DFT (PBE) gives the (11-20) surface of beta-NaS (P63/mmc) (11.3 Å film) an ionization energy of 4.17 eV.